W substituting for Al at the Σ3 (112)[1-10] symmetric tilt grain boundary in CsCl-type RuAl, solute concentration per unit boundary area: 2.29 nm⁻² by r²SCAN → shortest W-Ru distance 2.55 Å, shortest W-Al distance 3.01 Å, Bader charge of the W solute 0.85 e, expansion normal to the boundary, relative to the clean one 0.06 Å
W impurity at the hcp Ru (11-23)[1-100] symmetric tilt GB, on Ru sites, solute coverage 1.21 atoms/nm² by r²SCAN → shortest W-Ru distance 2.65 Å, Bader charge of the W solute 0.86 e, expansion normal to the boundary, relative to the clean one 0.01 Å